r²SCAN predicts that Li₄Mg₂₄Zn₈Hf₃O₄₀ (space group P1, triclinic) has a volume per atom of 9.6 Å3/atom.
r²SCAN predicts that Sr₅BiCuTi₅O₁₈ (space group P3, trigonal) has a compression modulus of 142 GPa.